Computed values

formula & system & functional & interatomic distance r(Ge-F) for the bond to the departing group [Å] & magnitude of the unstable-mode frequency [1/cm] \\
\hline
second transition state in the aqueous cleavage of the Ge-F bond of Ge(OH)3-F by HF with H3O⁺ & 3 further explicit waters, etchant at 1 mol/L, its parts already together, associative path; at this point: Ge-F breaks and H transfer & B3LYP-D4/C-PCM & 2.575 & 82 \\